Calculated properties

vdW-DF gives LaAg2Au2In (Imm2) (remark: doubtful: it includes the strain energy of another functional's geometry) an enthalpy of formation of -0.35 eV per atom.
DFT-r2SCAN gives monoclinic HfO2 (at 4 GPa) (remark: without LO-TO splitting) a maximum zone-center phonon frequency (no LO-TO splitting) of 792 cm⁻¹. Experiment gives HfO2 (monoclinic, P21/c) at ambient pressure a highest zone-centre phonon of 774 cm⁻¹ (highest Raman-active mode, Raman spectroscopy).
r2SCAN+SOC predicts that BaLaAgS3 (Cmcm) has an enthalpy of formation of -1.96 eV per atom.
r2SCAN+D4 gives Mg2CdZnSe4 (P-4m2) a lowest zone-centre optic mode frequency (negative when imaginary) of 42.95 cm⁻¹, an average ε_∞ of 5.207, a n_∞ (orientational average) of 2.282 and a linear birefringence (e-ray index minus o-ray index) of -0.019.
DFT-r2SCAN gives SrZnAg (P-6m2) (on the lattice of SrAuAg) a D(E) averaged from about 0.2 eV below to about 0.2 eV above E_F of 0.615 states/eV per atom, a polarization-averaged intraband plasma energy of 5.366 eV, a basal-plane Drude plasma energy ħω_p of 5.838 eV, a Drude plasma frequency for light polarized along c of 4.268 eV, a direction-averaged resistivity scaling figure of merit (ρ_0λ) of 14.64 10⁻¹⁶ Ω m² and a resistivity–mean free path product in the basal plane of 12.56 10⁻¹⁶ Ω m².
DFT-PBEsol predicts that KSbS2 (C2/c) (+0.75% uniaxial strain along [010]) has a strain energy per atom of 0.066 meV per atom and a longitudinal stress in uniaxial tension (+) or compression (−) of 0.098 GPa.
DFT-r2SCAN gives La2Ge2Te (R-3m) an enthalpy of formation of -1.24 eV per atom.
SCAN+rVV10 predicts that Fe7Co (R-3m) (remark: doubtful: it includes the strain energy of another functional's geometry) has an enthalpy of formation of -0.07 eV per atom.
DFT-r2SCAN predicts that InSnI2Br (Cm) has an electron effective mass of 0.41 m₀.
PET-OMat-S (machine-learned potential) gives cubic KTaO3 (+0.5% uniaxial strain along [110]) a strain energy per atom of 0.279 meV per atom and a longitudinal stress in uniaxial tension (+) or compression (−) of 1.361 GPa.
DFT-PBEsol predicts that SrLa2Te2F4 (I4/mmm) has a V/N of 20.5 A^3/atom.
rVV10 gives VPt2S3Se3 (P3m1) a magnetic moment per atom of 0.13 Bohr magnetons per atom.